First-principles data

formula, case, theory, remark, result
interstitial C defect in the near-interface region of an Al2O3/4H-SiC(0001) stack, "4.0 Å into the amorphous Al2O3 from interface 2, the C face, (000-1), of 4H-SiC against Al2O3, bonded to 1 Al + 2 O at charge +2, bonded to 5 Al at charge -4, Fermi level at the VBM of 4H-SiC, against graphite", HISS, one site in one model; not converged with the cell's size; not checked against measurements, E^f (q = +2) 0.80 eV; E^f (q = +1) 2.22 eV
Cl on O's site in amorphous In-Ga oxide (In:Ga = 1:5), "at an O site originally bonded to Ga at 1.85 Å, Ga at 1.90 Å, Ga at 1.91 Å, Fermi level at the conduction band minimum, against ½Cl2 and ½O2", HISS, a learned potential made the glass; not checked against measurements; one site in one model; includes a lasting rearrangement of the glass, defect formation energy E^f[X^q] for q = +1 3.89 eV; defect formation energy E^f[X^q] for q = -1 4.55 eV
adsorbed CHOH on Ru(10-15) with preadsorbed C2H5 at 5.9 per nm², lateral cell area: 1.35 nm², rev-vdW-DF2, "this method missed its lab check on clean surfaces; the layer rearranges into a higher form than its reference, and a lower one may exist; the layer has a lower arrangement that the search missed; the search may have missed a lower arrangement of the layer", "formation energy E_f with respect to gaseous CH4, H2O and H2 1.26 eV; coverage-induced change in adsorption energy from the clean surface (positive if weaker) 0.41 eV"
gallium vacancy in the vicinity of the interface between a pseudomorphic Al0.5Ga0.5N layer and GaN(0001), "4.1 Å into the Al0.5Ga0.5N from interface 1, the Ga face, (0001), of GaN against Al0.5Ga0.5N, at a site bonded to 4 N, Fermi level at the VBM of GaN, against α-Ga", HSE06, one site in one model; the defect moves or rebonds away from this site; not converged with the cell's size; a hybrid's energy for a metal is a doubtful reference; not checked against measurements, E^f (q = +4) 5.73 eV
Sb substituting for Si close to the interface of SiO2 with the polar 4H-SiC surfaces, "1.3 Å into the 4H-SiC from interface 2, the C face, (000-1), of 4H-SiC against SiO2, at a site bonded to 4 C, Fermi level at the VBM of 4H-SiC, against rhombohedral Sb and Si", HSE06, one site in one model; includes a wider rearrangement of the stack; not converged with the cell's size; not checked against measurements, E^f (q = -1) 6.55 eV
SiHI2 adsorbate on the NiSi(111) slab with mixed Ni–Si termination and a pre-existing I adlayer of 5.2 atoms/nm², lateral cell area: 1.16 nm², optB88-vdW//rev-vdW-DF2, "the same calculation in rev-vdW-DF2 missed its lab check on clean surfaces; the layer rearranges into a higher form than its reference, and a lower one may exist; an adsorbed state may be short-lived", "formation energy E_f with respect to gaseous HI, SiH4 and H2 -1.53 eV; coverage-induced change in adsorption energy from the clean surface (positive if weaker) 1.27 eV"
NiCl adsorbed on the Si-terminated NiSi2(111) surface pre-covered by 15.6 Ni nm⁻², lateral cell area: 1.15 nm², optB88-vdW//rev-vdW-DF2, the same calculation in rev-vdW-DF2 missed its lab check on clean surfaces, "formation energy, ΔE_form, using solid Ni, HCl gas and H2 gas as references -0.96 eV; coverage-induced change in adsorption energy from the clean surface (positive if weaker) 0.40 eV"
CHCHCHCHCCH/W(110), -, optB88-vdW//rev-vdW-DF2, the same calculation in rev-vdW-DF2 missed its lab check, "formation energy (reference species: CH4(g), H2(g)) 3.45 eV"
Al(N(CH3)2)3I adsorbed on Al/Cu-terminated η2-CuAl(001) (axes b < c < a), -, rev-vdW-DF2, this method missed its lab check, "E_form (ref. Al(s), CH4(g), NH3(g), HI(g), H2(g)) 0.09 eV"
O vacancy near the interface of an amorphous SiO2 layer on a MoS2 monolayer, "2-coordinate site (bonded to Si) in a-SiO2, 6.5 Å away from interface 2, electron chemical potential at the single-layer MoS2 VBM, O2 molecules as reservoir", HISS, one site in one model; not checked against measurements, E^f (q = 0) 5.59 eV
near-interface oxygen vacancy in a-HfO2/a-In2O3, "d = 2.0 Å from interface 1 into a-HfO2, first shell 3 Hf / 1 In, EF = EV (a-In2O3), μ ref. O2 molecule", HSE06, one site in one model; not checked against measurements, E^f (q = 0) 4.51 eV
F on O's site in amorphous In-Ga-Zn oxide (In:Ga:Zn = 1:3:2), "at an O site originally bonded to Ga at 1.87 Å, Ga at 1.87 Å, Ga at 1.88 Å, Fermi level at the conduction band minimum, against ½F2 and ½O2", HISS, a learned potential made the glass; not checked against measurements; one site in one model, defect formation energy E^f[X^q] for q = +1 0.64 eV
Al(CH3)2* on Al-terminated θ-CuAl2(001) with 6.8 I* per nm² already present, lateral cell area: 1.46 nm², r2SCAN+rVV10//rev-vdW-DF2, the same calculation in rev-vdW-DF2 missed its lab check on clean surfaces, "formation energy, ΔE_form, using solid Al, CH4 gas and H2 gas as references 0.43 eV"
Hf(NH3)Cp adsorbed on Hf/N-terminated HfN(100), -, RPBE//rev-vdW-DF2, "the same calculation in rev-vdW-DF2 missed its lab check; some starts fell apart, so it may be short-lived", "formation energy taking Hf(s), CH4(g), NH3(g) and H2(g) as the reference states 6.34 eV"
BBr2/Mo(111), -, RPBE//rev-vdW-DF2, "the same calculation in rev-vdW-DF2 missed its lab check; some starts fell apart, so it may be short-lived", "formation energy E_f with respect to gaseous HBr, BH3 and H2 -2.56 eV"
interstitial nitrogen near the interface of SiO2 on Si3N4, "1.1 Å into the amorphous SiO2 from interface 2, bonded to 1 N + 1 Si at charge +1, bonded to 3 Si at charge -3, Fermi level at the VBM of amorphous Si3N4, against N2 molecules", HSE06, one site in one model; its depth differs with its charge; not checked against measurements, E^f (q = +1) 2.76 eV
BH2 adsorbed on the Rh(211) surface precovered with 10.3 × 10^14 B atoms/cm², lateral cell area: 1.07 nm², r2SCAN+rVV10//rev-vdW-DF2, the same calculation in rev-vdW-DF2 missed its lab check on clean surfaces; the slab's lower magnetic state isn't used, "formation energy (reference species: BH3(g), H2(g)) -2.51 eV; coverage-induced change in adsorption energy from the clean surface (positive if weaker) 0.34 eV"
an As vacancy near the interface of Al2O3 on As-terminated GaAs(001), "3.6 Å into the GaAs from interface 1, the upper As-terminated (001) face of GaAs against Al2O3, at a site bonded to 4 Ga, Fermi level at the VBM of GaAs, against grey As", r²SCAN, one site in one model; the defect moves or rebonds away from this site; not converged with the cell's size; not checked against measurements, E^f (q = -2) 4.29 eV; E^f (q = -3) 5.05 eV
interstitial H near the interface of SiO2 on Si0.5Ge0.5(001) strained to Si, "5.4 Å into the amorphous SiO2 from interface 1, bonded to 1 O at charge +1, bonded to 1 Si at charge -1, Fermi level at the VBM of Si0.5Ge0.5, against H2 molecules", HSE06, one site in one model; not checked against measurements, E^f (q = 0) 2.29 eV
C2H5 surface species on C54-TiSi2(131) with Si and Ti in the outermost layer (axis lengths a < b < c), -, RPBE//rev-vdW-DF2, the same calculation in rev-vdW-DF2 missed its lab check, "formation energy (reference species: CH4(g), H2(g)) 1.40 eV"
CN_ad on the IrAl(110) facet terminated by both Al and Ir in the presence of 15.6 preadsorbed aluminum atoms per nm², lateral cell area: 1.02 nm², rev-vdW-DF2, this method missed its lab check on clean surfaces; the surface itself rearranges, "formation energy E_f with respect to gaseous CH4, NH3 and H2 2.59 eV; coverage-induced change in adsorption energy from the clean surface (positive if weaker) 0.42 eV"
an O vacancy in amorphous In-Sn-Zn oxide (In:Sn:Zn = 4:1:1), "mean over sites, Fermi level at the conduction band minimum, against ½O2", HSE06 (relaxed in HSE06), a learned potential made the glass; not checked against measurements, defect formation energy E^f[X^q] for q = +2 1.90 eV
Rh(C2H4)2_ad on the RhAl(110) facet terminated by both Al and Rh in the presence of 11.9 preadsorbed aluminum atoms per nm², lateral cell area: 1.01 nm², optB88-vdW//rev-vdW-DF2, the same calculation in rev-vdW-DF2 missed its lab check on clean surfaces, "formation energy, ΔE_form, using solid Rh, CH4 gas and H2 gas as references 2.10 eV; coverage-induced change in adsorption energy from the clean surface (positive if weaker) -1.02 eV"
SiH2I adsorbed on the Si-terminated NbSi2(10-12) surface pre-covered by 6.5 Br nm⁻², lateral cell area: 1.53 nm², optB88-vdW//rev-vdW-DF2, "the same calculation in rev-vdW-DF2 missed its lab check on clean surfaces; the surface itself rearranges; the layer rearranges into a higher form than its reference, and a lower one may exist", "formation energy E_f with respect to gaseous SiH4, HI and H2 -0.73 eV"
adsorbed OH on Ir(111) with preadsorbed CH3C at 5.8 per nm², lateral cell area: 1.03 nm², RPBE//rev-vdW-DF2, the same calculation in rev-vdW-DF2 missed its lab check on clean surfaces, "formation energy (reference species: H2O(g), H2(g)) 0.82 eV; coverage-induced change in adsorption energy from the clean surface (positive if weaker) 0.15 eV"
Ru(CH3C(O)CHC(CH2)O)(acac)(CO)2 adsorbed on Al/Ru-terminated RuAl(110), acac: acetylacetonate, optB88-vdW//rev-vdW-DF2, the same calculation in rev-vdW-DF2 missed its lab check, "formation energy taking Ru(s), CH4(g), H2O(g) and H2(g) as the reference states 10.33 eV"
"Cl-doped amorphous Ga-Zn-O (one Cl_O, Ga:Zn = 5:1)", "at an O site with original Ga–O bond lengths of 1.85, 1.85 and 1.89 Å, EF at the CBM, referenced to ½Cl2 and ½O2", HISS, "a learned potential made the glass; not checked against measurements; one site in one model; the ion has left its site, so it's more like an interstitial near a neutral vacancy", defect formation energy E^f[X^q] for q = -1 3.03 eV
Mo(HCl)(NH2)Cl4(ads) on β-Mo2N(001) (Mo/N-term.), -, r2SCAN+rVV10//rev-vdW-DF2, "the same calculation in rev-vdW-DF2 missed its lab check; may include the slab's own magnetism; some starts fell apart, so it may be short-lived", "formation energy taking Mo(s), HCl(g), NH3(g) and H2(g) as the reference states -6.59 eV"
O vacancy close to the o-Hf0.5Zr0.5O2(100)/a-Al2O3 heterointerface, "3.9 Å into the amorphous Al2O3 from interface 2, at a site bonded to 3 Al, Fermi level at the VBM of orthorhombic Hf0.5Zr0.5O2, against O2 molecules", r²SCAN, one site in one model; not converged with the cell's size; not checked against measurements, E^f (q = 0) 6.70 eV
oxygen interstitial (O_i) in a-In-Ga-Zn-O with In:Ga:Zn = 2:1:1, "site whose relaxed geometry at charge 0 is a peroxide anion, neighbors In at 2.12 and 2.22 Å for one O, Zn at 2.01 Å and In at 2.16 Å for its partner, EF at the bottom of the conduction band, ½O2 as reference", r²SCAN, "a learned potential made the glass; not checked against measurements, and a related check on crystals missed; one site in one model", defect formation energy E^f[X^q] for q = -2 0.01 eV
one F atom replacing one O atom in a-InGaZnO4 at a reduced density of 4.75 g/cm³, "Fermi level at Ec, reference states 1/2 F2 and 1/2 O2, first shell of the O site before defect formation: Ga 1.88 Å, In 2.10 Å, In 2.22 Å, Zn 2.47 Å", HSE06, a learned potential made the glass; not checked against measurements; one site in one model; may include the glass's own relaxation; includes a lasting rearrangement of the glass, defect formation energy E^f[X^q] for q = -1 -0.36 eV
interstitial H near the SiO2/Si(111) interface, "interface 1, 0.8 Å into the Si, coordinated by 2 Si in charge state +1 and 1 Si in charge state -1, Fermi level at the valence-band maximum of Si, relative to the H2 molecule", r²SCAN, one site in one model; not checked against measurements, E^f (q = +1) 0.78 eV; E^f (q = 0) 1.54 eV